{"compound": "Fe5Pt2PdNi2", "space_group": "P4/mmm, No. 123", "method": "r²SCAN+rVV10", "density of states within about 0.4 eV of the Fermi level [states/eV per atom]": 0.666, "spin polarisation near the Fermi level [%]": -57.53, "largest spin moment on one atom [μB]": 3.245}